Formula	Space group	Case	Method	Remark	Ionization potential (IP) [eV]
Rh2SrO6(0001) surface	P-31m	terminated by half a plane of Sr, with 3 O beneath, from the bulk band edges	DFT-r2SCAN	-	3.63
Sr2Mn2O5	Pbam	(100) surface, ending in O (out of SrO) over Mn, Sr (out of SrO) and O, from the bulk band edges	DFT-HSE06	-	4.84
Ba3SiO	Pnma	(100) surface, ending in 2 Ba over Si, from the bulk band edges	r2SCAN+rVV10	The ionisation energy lies outside the usual range, so it may be wrong	1.77
rutile-type palladium(II) fluoride(100) surface	-	F-terminated, with Pd beneath, from the bulk band edges	DFT-r2SCAN	-	7.18
FeCuCa2O3Se(001) surface	P4/nmm	terminated by half a plane of Cu, with Se beneath, from the bulk band edges	DFT-HSE06	-	5.63
ScAl3N4	Cm	(010) surface, ending in ScAl3N4 over ScAl3N4, from the bulk band edges	DFT-HSE06	-	5.87
Co5V4Sb5(110) surface	I-4	terminated by half a plane of Sb, with Co beneath, from the bulk band edges	DFT-r2SCAN	-	4.77
TiS2 (titanium disulfide)	R-3m	(0001) surface, S-terminated, with Ti beneath, from the bulk band edges	DFT-HSE06	-	6.29
Ag3P11(20-1) surface	Cm	terminated by 2 P, with P and Ag beneath, from the bulk band edges	DFT-HSE06	-	5.32
Sr2PdO3	Immm	(101) surface, ending in Sr over O, from the bulk band edges	DFT-r2SCAN	-	2.30
Ti3Sn2O10	Cmm2	(110) surface, ending in 5 O over Ti4Sn, from the bulk band edges	DFT-HSE06	-	8.60
Cd4CsAs3(101) surface	P4/mmm	terminated by half a plane of Cs, with Cd beneath, from the bulk band edges	r2SCAN+rVV10	-	3.56